| Crystal | Space group | System | experiment | Theory | Remark | Result |
|---|---|---|---|---|---|---|
| ZnYGaSe2Te2 | C2 | - | - | TASK | - | mh* (harmonic average over directions) 0.555 m0 |
| CH3N3O2S | P-1 | +2% uniaxial strain along [001] | - | r2SCAN+D3(BJ) | doubtful | mh* (harmonic average over directions) 4.875 m0 |
| wurtzite ZnTe | P63mc | -3% biaxial strain in the (11-20) plane | unstrained ZnTe (zincblende, F-43m): hole mass = 0.65 m_e (300 K) | TASK | - | mh* (harmonic average over directions) 0.301 m0 |
| HfZrPt2AlBi | I-4 | +2% uniaxial strain along [001] | - | DFT (PBEsol) | - | mh* (harmonic average over directions) 0.574 m0; strain energy Es 3.540 meV/atom; longitudinal stress in uniaxial tension (+) or compression (−) 2.716 GPa |
| ZrTeSe4 | C2/m | +1.5% (100) biaxial strain | - | DFT-LDA | doubtful: the gap is so narrow that the bands may be inverted | mh* (harmonic average over directions) 0.393 m0 |
| BaSnTi2O6 | Cm | - | - | LDA+U | doubtful | mh* (harmonic average over directions) 2.632 m0 |
| ordered W0.5Mo0.5O3 | R3m | -1% (0001) biaxial strain | - | DFT (r2SCAN) | doubtful | mh* (harmonic average over directions) 1.652 m0 |
| NaNCO | Cm | keeping the AgNCO lattice | - | rVV10 | doubtful | mh* (harmonic average over directions) 3.523 m0 |
| 1T-PtS2 | P-3m1 | - | - | r2SCAN+D3(BJ) | doubtful | mh* (harmonic average over directions) 1.194 m0 |
| AgAuCaO2 | C2/c | - | - | DFT (r2SCAN) | - | mh* (harmonic average over directions) 0.874 m0 |
| Mg2Cd3Se3Te2 | R3m | - | - | DFT-LDA | doubtful: the gap is so narrow that the bands may be inverted | mh* (harmonic average over directions) 0.207 m0 |
| C14H12Cl6Si2 | P-1 | +1.5% (001) biaxial strain | - | r2SCAN+D3(BJ) | doubtful | mh* (harmonic average over directions) 5.344 m0 |
| CsRb2Ag3As2 | R-3m | -4.5% (0001) biaxial strain | - | DFT (PBEsol) | - | mh* (harmonic average over directions) 0.351 m0; strain energy Es 17.27 meV/atom; ⟨σ∥⟩ (tension positive) -2.224 GPa |
| ScAg3As2O8 | C2/m | +1.6% (100) biaxial strain | - | v2-sregTM | doubtful | mh* (harmonic average over directions) 3.770 m0 |
| antimonselite (Sb2Se3) | - | sheared by +1.5% between the [001] and [010] axes | - | r2SCAN+D3(BJ) | - | mh* (harmonic average over directions) 0.544 m0; strain energy Es 0.490 meV/atom; shear stress 0.369 GPa |
| GaNbO4 | C2/m | +1.5% strain along the [100] axis, no transverse cell relaxation | - | DFT (r2SCAN) | doubtful | mh* (harmonic average over directions) 2.413 m0 |
| beta-Si3N4 | P63/m | -1.6% uniaxial strain along [0001] | - | DFT (PBEsol) | - | mh* (harmonic average over directions) 1.067 m0; strain energy Es 4.455 meV/atom; longitudinal stress in uniaxial tension (+) or compression (−) -8.318 GPa |
| C2H12F6N6Ti | C2/m | +1.2% biaxial strain in the (001) plane | - | rVV10 | doubtful | mh* (harmonic average over directions) 2.278 m0 |
| CdSiP2 | I-42d | -1.5% (001) biaxial strain | unstrained CdSiP2 (chalcopyrite, I-42d): hole mass = 0.7 m_e | OFR2 | - | mh* (harmonic average over directions) 0.303 m0; strain energy Es 3.305 meV/atom; ⟨σ∥⟩ (tension positive) -1.613 GPa |
| K3TaSeTe3 | R3m | - | - | DFT (PBEsol) | - | mh* (harmonic average over directions) 0.643 m0 |
| BeCd3S2Te2 | R3m | - | - | DFT (r2SCAN) | - | mh* (harmonic average over directions) 0.315 m0; Voigt–Reuss–Hill shear modulus 18.37 GPa; Young's modulus E in the Hill approximation 49.35 GPa; single-crystal elastic constant C11 79.09 GPa; single-crystal elastic constant C12 36.27 GPa |
| NaSrGeNbO6 | F-43m | - | - | DFT (PBEsol) | doubtful | mh* (harmonic average over directions) 1.327 m0 |
| wolframite-type FeNbO4 | - | (001)-plane biaxial strain: +2%, cell clamped out of plane | - | DFT (PBEsol) | doubtful | mh* (harmonic average over directions) 1.078 m0 |
| wolframite InTaO4 | P2/c | (010)-plane biaxial strain: +2%, cell clamped out of plane | - | DFT (PBEsol) | doubtful | mh* (harmonic average over directions) 2.078 m0 |